Computed values

YAlN2 (yttrium aluminum nitride) (C2, monoclinic) by PET-OMat-S (machine-learned potential) => lowest optical phonon at the zone centre (negative if imaginary) -207.3 cm⁻¹